Calculated properties

Sn2SO, sheet, +2% biaxial strain in its plane by PBEsol (remark: doubtful) -> electron affinity 3.6 eV
CoSbS [P2_13, #198], ε_[001] = -1%, uniaxial by PBE (remark: doubtful) -> hole mass (harmonic mean over directions) 0.508 m_e
Mg4CdZnO6 [P-3m1, #164], ε_[11-20] = +2%, uniaxial by SevenNet-0 (machine-learned potential) -> volume 10 Å³/atom
AlB2P2As [P3m1, #156] by MACE-MPA-0 (machine-learned potential) -> elastic constant C44 43.80 GPa, Poisson's ratio (Hill average) 0.283, Vickers hardness (empirical estimate) 7.574 GPa, longitudinal speed of sound in a polycrystal 6.972 km/s, transverse speed of sound in a polycrystal 3.835 km/s, elastic Debye temperature 515.4 K